Computed values

HfO$_2$($\bar{1}$11) (monoclinic, fluorinated, F coverage 18.3 nm⁻²), F atom (bonded to Hf of the surface) of intact adsorbed ClF3, adsorption density 0.76 nm⁻² by r2SCAN+rVV10 (remark: the surface is metastable, as it has a lower form; partly dissociated, with a bond stretched by over 18%; a bond of the surface opens) => bond length F-Hf (to the surface) 2.10 Å, height above the adsorbate-free surface's top heavy atom -0.1 Å